First-principles data

C14 TaCo2 [P6_3/mmc], Sc_Ta defect, substituted fraction x = 1/12
functional: DFT (r2SCAN)
cell length a: 4.788 Å
lattice constant c: 7.790 Å
mean dopant–neighbour distance over the 16 closest atoms: 2.846 Å
volumetric strain based on volume per atom: 0.498 %

MgAg2TiSe4 [I-4], (100) surface, 8.9 Å film
functional: MACE-MPA-0 (machine-learned potential)
surface energy: 0.3 J/m^2

Ta3NbP4 [Imm2], neutral Vac_Nb defect, 32 atoms/cell
functional: r2SCAN+SOC
density of states N(E) averaged over approximately EF ± 0.4 eV: 0.327 states/eV per atom

Zr2V3Ir [P6_3/mmc]
functional: DFT (PBEsol)
density of states N(E) averaged over approximately EF ± 0.4 eV: 1.057 states/eV per atom
Hill shear modulus: 61.29 GPa
Young's modulus (Voigt–Reuss–Hill average): 165.9 GPa
elastic constant C11: 262.9 GPa
elastic constant C12: 127.8 GPa
elastic constant C13: 163.4 GPa

Nb4Co5NiAl2 [Amm2]
functional: optB88-vdW
remark: doubtful: it includes the strain energy of another functional's geometry
ΔHf: -0.3 eV per atom

In3GaSe4 [Cm], 2D sheet, 1 layer thick
functional: HISS+SOC
calculated Eg^dir: 2.694 eV

B2 TiRu [Pm-3m], Mn_Ti defect, dopant: Mn, 25%
functional: DFT (r2SCAN)
cell length a: 3.048 Å
mean dopant–neighbour distance over the 8 closest atoms: 2.639 Å
volumetric strain based on volume per atom: -1.791 %

Pt5SnSb [P4/mmm], Pb_Sb defect, substituted fraction x = 1/4
functional: DFT (r2SCAN)
density of states N(E) averaged over approximately EF ± 0.4 eV: 0.333 states/eV per atom

Pt2Se3Te [C2/m]
functional: DFT-LDA
density of states N(E) averaged over approximately EF ± 0.4 eV: 0.330 states/eV per atom

rock salt lithium iodide (110), film 10.5 angstroms in thickness
functional: DFT (r2SCAN)
CBM depth below vacuum: 1.7 eV
experiment: LiI (Fm-3m): electron affinity = 1.4 eV

Ag8Cu [P-3m1], neutral Cu_i defect, Ag-rich case, periodic cell with 36 atoms
functional: hybrid DFT (HSE06)
remark: doubtful: it includes the strain energy of another functional's geometry
E_form: 1.5 eV

TiTaRuCo [Pmmm], Pd_Co defect, substituted fraction x = 1/8
functional: DFT (r2SCAN)
cell length a: 3.075 Å
cell length b: 4.374 Å
lattice constant c: 4.389 Å
mean dopant–neighbour distance over the 8 closest atoms: 2.738 Å
volumetric strain based on volume per atom: 0.830 %

RbEuS2 [R-3m]
functional: PBEsol+SOC
density of states N(E) averaged over approximately EF ± 0.2 eV: 1.037 states/eV per atom
largest atomic spin magnetic moment: 6.157 μB
maximum absolute site-resolved orbital moment m_orb: 0.849 μB

silver monobromide, slab model of the (110) surface, around 14 angstroms thick, outermost silver swapped out for sodium
functional: HSEsol
CBM depth below vacuum: 2.9 eV

Pb4GeTe5 (100) [I4], film 15.0 angstroms in thickness
functional: AM05
remark: doubtful: it includes the strain energy of another functional's geometry
surface energy: 0.2 J/m^2

β-PbO [Pbcm], Na substituting for Pb, 1 in 16
functional: hybrid DFT (HSE06)
remark: doubtful
total magnetization of the cell: 1 μB

HfNi4P2 [P42/mnm], (001) surface, 3.5 Å film
functional: hybrid DFT (HSE06)
remark: doubtful: it includes the strain energy of another functional's geometry
surface energy: 2.0 J/m^2

In3GaTeSe3 [Pmn2_1], neutral Ga_Se defect (site 3 of 3), vs. pure elements, 32 atoms/cell
functional: r2SCAN+D3(BJ)-ATM
remark: doubtful: it includes the strain energy of another functional's geometry
E_form: 3.2 eV

magnesium dicarbide, slab model of the (110) surface, around 14 angstroms thick, outermost carbon swapped out for germanium
functional: DFT (PBEsol)
calculated band gap: 1.2 eV

Hg2Zn3S5 (100) [Imm2], film 3.9 angstroms in thickness
functional: hybrid DFT (HSE06)
surface energy: 0.2 J/m^2

PH4I [P4/nmm], Sn substituting for P, 1 in 8
functional: HSE06+D3(BJ)
remark: doubtful: it includes the strain energy of another functional's geometry
ΔE_sub: 3.6 eV

Sc4Au2AgGa (11-20) [R-3m], film 4.7 angstroms in thickness
functional: DFT (PBEsol)
density of states N(E) averaged over approximately EF ± 0.2 eV: 0.925 states/eV per atom

wolframite indium orthotantalate [P2/c], Pd_Ta defect, substituted fraction x = 1/4
functional: DFT (PBEsol)
total magnetization of the cell: 1 μB
largest atomic spin magnetic moment: 0.246 μB

La2NiTiO6 (11-20) [R-3], film 11.1 angstroms in thickness
functional: HISS
remark: not the ground state
total magnetic moment per atom: 0.2 Bohr magnetons per atom

Al5GaSe6 [Cm]
functional: r2SCAN+D3(BJ)
ΔHf: -0.8 eV per atom

Ba3LaO4 [P-1], N_O defect (next to 4 Ba and 2 La), substituted fraction x = 1/16
functional: hybrid DFT (HSE06)
density of states N(E) averaged over approximately EF ± 0.4 eV: 0.180 states/eV per atom

HfSc2Ru2Ga [I4/mmm]
functional: DFT (r2SCAN)
ΔHf: -0.7 eV per atom

Cs4Sn2Br3ClI4 [C2/m]
functional: DFT (PBEsol)
ΔHf: -1.4 eV per atom

SrAg2Al3 [P6/mmm], neutral Xe_i defect, vs. pure elements, 36 atoms/cell
functional: hybrid DFT (HSE06)
remark: doubtful: it includes the strain energy of another functional's geometry
E_form: 5.8 eV

ZrTa2 (10-10) [P6_3/mmc], film 4.8 angstroms in thickness
functional: PET-MAD-S 1.6 (machine-learned potential)
surface energy: 2.3 J/m^2

PtAu3 (100) [I4/mmm], film 4.1 angstroms in thickness
functional: DFT (PBEsol)
surface energy: 1.5 J/m^2

Nb2Co3Ag (010) [Ama2], film 4.1 angstroms in thickness
functional: DFT (r2SCAN)
surface energy: 1.8 J/m^2